According to DD-r2SCAN, the Nb-Zn pair (NbSn–ZnSn) in cassiterite (SnO$_2$) (lowest-energy structure taken separately for each charge) (remark: not checked against measurements) has a lowest principal elastic dipole moment at charge -1 and E$_F$ = E$_v$ (positive sign: defect expands the lattice) of -2.6 eV, a median eigenvalue of P$_{ij}$ for q = -1 and E$_F$ = E$_v$ (positive = lattice expansion) of -1.5 eV and a largest elastic dipole eigenvalue at charge -1, Fermi energy at the valence-band maximum (positive if the lattice expands) of 2.7 eV.
At the HSE06 hybrid DFT level, F on O's site next to F on O's site in alpha-quartz GeO2 in P3121 (in its lowest form at each charge) (remark: not checked against measurements) shows a minimum principal component of the elastic dipole tensor for q = 0 (positive = expansive) of -3.9 eV, a P$_2$ (q = 0), elastic dipole tensor eigenvalue with P$_1$ ≤ P$_2$ ≤ P$_3$ (positive for expansion) of 2.8 eV and a highest principal component of the elastic dipole tensor, P$_{max}$ (charge state 0, positive for expansion of the host) of 4.2 eV.
At the r2SCAN meta-GGA level, the Mo-O pair (Mo$_\text{In}$–O$_\text{i}$) in c-In$_2$O$_3$ (lowest-energy structure taken separately for each charge) (remark: the supercell may bias an open shell's anisotropy; not checked against measurements) shows a minimum principal component of the elastic dipole tensor for q = 0 (positive = expansive) of -1.7 eV, a P$_2$ (q = 0), elastic dipole tensor eigenvalue with P$_1$ ≤ P$_2$ ≤ P$_3$ (positive for expansion) of 2.6 eV and a highest principal component of the elastic dipole tensor, P$_{max}$ (charge state 0, positive for expansion of the host) of 4.7 eV.
According to r2SCAN meta-GGA, the Cl-N pair (ClO–NO) in α-Al$_2$O$_3$ in R-3c, rhombohedral (lowest-energy structure taken separately for each charge) (remark: not checked against measurements) has a minimum principal component of the elastic dipole tensor for q = 0 (positive = expansive) of 14.6 eV, a P$_2$ (q = 0), elastic dipole tensor eigenvalue with P$_1$ ≤ P$_2$ ≤ P$_3$ (positive for expansion) of 22.8 eV and a highest principal component of the elastic dipole tensor, P$_{max}$ (charge state 0, positive for expansion of the host) of 29.7 eV.